## Ru$_{3}$NbTaTi [P3m1, No. 156]
r²SCAN results
lattice constant a: 4.423 Å
unit-cell edge length c: 5.423 Å
crystal density: 11.29 g/cc
⟨d$_{NN}$⟩: 2.677 Å

## AlGa$_{2}$Zr$_{6}$ [P$\bar{6}$2m, No. 189]
r²SCAN results
lattice constant a: 7.569 Å
unit-cell edge length c: 3.796 Å
crystal density: 6.293 g/cc
⟨d$_{NN}$⟩: 2.855 Å

## Y2Ni2Te [P-6m2], -1% biaxial strain in the (0001) plane
r²SCAN results
lattice constant a: 3.984 Å
unit-cell edge length c: 7.991 Å
crystal density: 6.392 g/cc
⟨d$_{NN}$⟩: 2.727 Å
min. Te–1NN distance: 3.161 Å
maximum distance from Te to its first-shell neighbors: 3.161 Å

## LaMg$_{2}$Ca [Fm$\bar{3}$m, No. 225]
PBEsol results
lattice constant a: 7.837 Å
crystal density: 3.140 g/cc
⟨d$_{NN}$⟩: 3.394 Å

## BaCaS2 [R-3m], -0.8% biaxial strain in the (0001) plane
HSE06 results
lattice constant a: 4.238 Å
unit-cell edge length c: 21.20 Å
crystal density: 3.647 g/cc
⟨d$_{NN}$⟩: 2.968 Å
min. Ca–1NN distance: 2.914 Å
maximum distance from Ca to its first-shell neighbors: 2.914 Å

## SnTlBr$_{3}$ [R3c, No. 161]
PBEsol results
lattice constant a: 7.936 Å
unit-cell edge length c: 19.91 Å
crystal density: 5.165 g/cc
⟨d$_{NN}$⟩: 2.964 Å
mean bond length at the Tl site for 6-fold coordination: 3.315 Å

## ZnCuPtTa [F$\bar{4}$3m, No. 216]
r²SCAN results
lattice constant a: 6.166 Å
crystal density: 14.31 g/cc
⟨d$_{NN}$⟩: 2.670 Å

## SnAlCuSe$_{4}$ [I$\bar{4}$, No. 82], +2% biaxial strain in the (001) plane
HSE06 results
lattice constant a: 5.774 Å
unit-cell edge length c: 10.89 Å
crystal density: 4.802 g/cc
⟨d$_{NN}$⟩: 2.442 Å
min. Al–1NN distance: 2.412 Å
maximum distance from Al to its first-shell neighbors: 2.412 Å

## SnMo$_{3}$S$_{7}$Te [P3m1, No. 156]
r2SCAN+D3(BJ) results
lattice constant a: 3.317 Å
unit-cell edge length c: 24.97 Å
crystal density: 5.295 g/cc
⟨d$_{NN}$⟩: 2.477 Å

## D022 NbAl3 [I4/mmm], -1.6% biaxial strain in the (110) plane
r²SCAN results
lattice constant a: 3.812 Å
unit-cell edge length c: 8.441 Å
crystal density: 4.708 g/cc
⟨d$_{NN}$⟩: 2.668 Å
min. Al–1NN distance: 2.668 Å
maximum distance from Al to its first-shell neighbors: 2.844 Å
lab value: unstrained NbAl3 (DO22, I4/mmm): density 4.5 g/cm³ (approximate); unstrained NbAl3 (D0_22, I4/mmm): a = 3.845, c = 8.601 Å

## Y$_{2}$SbTe [R3m, No. 160]
r²SCAN results
lattice constant a: 4.291 Å
unit-cell edge length c: 22.61 Å
crystal density: 5.900 g/cc
⟨d$_{NN}$⟩: 3.063 Å

## Tl$_{2}$Ba$_{2}$O$_{5}$ [Ima2, No. 46], +2.4% biaxial strain in the (001) plane
r²SCAN results
lattice constant a: 17.62 Å
b-axis lattice constant: 6.434 Å
unit-cell edge length c: 5.932 Å
crystal density: 7.541 g/cc
⟨d$_{NN}$⟩: 2.286 Å
min. Ba–1NN distance: 2.683 Å